aluminum nitride (AlN) (space group F-43m), Mn on Al's site at the intrinsic stacking fault on (111), charge state -1
functional: HSE06 on r2SCAN geometries
remark: not checked against measurements
segregation energy (on the site nearest the fault plane, negative if bound, from the side of the polar fault on which the guest's energy is lower): 0.420 eV
segregation energy (on the lowest site near the fault, negative if bound, from the side of the polar fault on which the guest's energy is lower): -0.023 eV

Ta (space group Im-3m), Be on Ta's site at the top of the slip by 1/2[1-11] on (110)
functional: RPBE on r2SCAN geometries
remark: not checked against measurements
segregation energy (on the site nearest the fault plane, negative if bound): -0.230 eV

Cu (space group Fm-3m), Se on Cu's site at the intrinsic stacking fault on (111)
functional: PBEsol on r2SCAN geometries
remark: not checked against measurements
segregation energy (on the site nearest the fault plane, negative if bound): -0.151 eV

substitutional F at the Ni site 1.4 Å below the Al-terminated NiAl(100) surface, optimized geometry has F off its nominal site
functional: BEEF-vdW on rescaled rev-vdW-DF2 geometries
remark: the same calculation in rev-vdW-DF2 missed its lab check on pure metals; metastable, as the impurity lies over 1 eV lower away from the site
segregation energy (from the like site 4.3 Å deep, negative if this site is favored): -0.17 eV

tantalum silicide (TaSi2) (space group P6222), Nb on Ta's site at the stacking fault on (0001), displacement vector 1/6[2-1-10]
functional: PBEsol on r2SCAN geometries
remark: not checked against measurements
segregation energy (on the site nearest the fault plane, negative if bound): -0.004 eV

Ru_Al defect in the topmost plane of the Al-terminated (100) surface of RuAl
functional: RPBE on rescaled rev-vdW-DF2 geometries
remark: the same calculation in rev-vdW-DF2 missed its lab check on pure metals; magnetic, but relaxed without spin; reference state: magnetic, but relaxed without spin
segregation energy (from the like site 5.8 Å deep, negative if this site is favored): 0.42 eV

gallium nitride (GaN) (space group P63mc), Be on Ga's site at the I1 stacking fault on (0001), charge state -1
functional: PBEsol on r2SCAN geometries
remark: not checked against measurements
segregation energy (on the site nearest the fault plane, negative if bound, from the side of the polar fault on which the guest's energy is lower): 0.077 eV
segregation energy (on the lowest site near the fault, negative if bound, from the side of the polar fault on which the guest's energy is lower): 0.003 eV

Au (space group Fm-3m), Ir on Au's site at the intrinsic stacking fault on (111)
functional: r2SCAN (VASP)
remark: not checked against measurements
segregation energy (on the site nearest the fault plane, negative if bound): 0.099 eV
segregation energy (on the lowest site near the fault, negative if bound): 0.008 eV

GaAs (space group F-43m), Mn on Ga's site at the coherent twin boundary on (111), a rotation twin, charge -1
functional: r²SCAN
remark: not checked against measurements
segregation energy (on the site nearest the fault plane, negative if bound, from the side of the polar fault on which the guest's energy is lower): -0.021 eV

Ir (space group Fm-3m), Ge on Ir's site at the top of the slip by 1/6[11-2] on (111)
functional: PBEsol on r2SCAN geometries
remark: not checked against measurements
segregation energy (on the site nearest the fault plane, negative if bound): -0.274 eV

I_Si in IrSi(011) (Si termination, depth 2.7 Å), indexed with b < a < c
functional: r2SCAN+rVV10 on rescaled rev-vdW-DF2 geometries
remark: the same calculation in rev-vdW-DF2 missed its lab check on pure metals; a whole plane shifted sideways, so it may depend on the slab's size; reference state: a whole plane shifted sideways, so it may depend on the slab's size
segregation energy (from the like site 4.5 Å deep, negative if this site is favored): 0.63 eV

indium antimonide (InSb) (space group F-43m), Mg on In's site at the intrinsic stacking fault on (111), charge state -1
functional: PBEsol on rescaled r2SCAN geometries (VASP)
remark: not checked against measurements; uncertain by about 0.005 eV from the potential step across the fault
segregation energy (on the site nearest the fault plane, negative if bound, from the side of the polar fault on which the guest's energy is lower): -0.002 eV
segregation energy (on the lowest site near the fault, negative if bound, from the side of the polar fault on which the guest's energy is lower): -0.011 eV